Simulation summary

Task: estimate the DFT (PBE) result for a (101)-oriented film of NiFe (~10 Å thick ({111} of the parent cubic lattice), outermost Fe replaced by Mn).
Answer: density of states within about 0.2 eV of the Fermi level 0.748 states/eV per atom, spin polarisation near the Fermi level -41.80 % and largest spin moment on one atom 3.428 μB